Calculated properties

- clean Si0.25Ge0.75(001)-2×1, band of the symmetric C-H stretch of CH3 bonded to Si (one mode per cell) at the reacting site after the step SiH3CH3(g) → SiH2CH3* + H* (at the two atoms of one dimer (bare Si and bare Si)), 2.5 nm² cell: r²SCAN+rVV10 (remark: the product may have lower forms) harm. freq. 3013 cm-1, anharmonic wavenumber ν̃_anh (Morse approximation) 2885 cm-1, harmonic wavenumber with deuterium substituted for hydrogen 2163 cm-1
- one nitrogen atom introduced into the amorphous Ru72B28 structure, mean over cells: r²SCAN on a learned potential's geometries (remark: an unconverged hop may be higher; a learned potential made the glass) mean elementary jump distance along the easiest system-spanning path 1.1 Å